Calculated properties

At the SevenNet-0 (machine-learned potential) level, CMo2N4Nb3 (space group Amm2) (under biaxial strain of +1.5% in the (001) plane) shows an energy relative to the unstrained cell of 8.891 meV/atom and a mean in-plane stress, positive in tension of 8.564 GPa.